Simulation summary

Within DD-PBE0 on HSE06 geometries, an Y–Al defect pair (Y(Hf)–Al(Zr)) in hafnium zirconate (HfZrO4) in Pc (polar orthorhombic phase, Hf and Zr in alternate (001) planes, charge -1, spin 1/2, about C1 symmetry, nucleus: Hf with 7 O at 2.01 to 2.29 Å, 3.22 Å from the atom with the most spin) (remark: this charge is never the stable one; the isotropic part lacks core polarization) is found to have an isotropic ¹⁷⁷Hf hyperfine coupling a of -2.15 MHz and an axial ¹⁷⁷Hf hyperfine coupling b (A∥ = a + 2b) of 0.05 MHz.

W on Hf's site next to Zr on Hf's site in monoclinic HfO2 in P21/c (charge +1, spin 1/2, about C1 symmetry, nucleus: Hf with 7 O at 2.03 to 2.24 Å, 3.3 Å from the atom with the most spin) was studied in r2SCAN on HSE06 geometries (remark: hardly checked against measurements for such a metal; the isotropic part lacks core polarization), where its isotropic ¹⁷⁷Hf hyperfine coupling a equals 9.37 MHz and its axial ¹⁷⁷Hf hyperfine coupling b (A∥ = a + 2b) equals 0.42 MHz.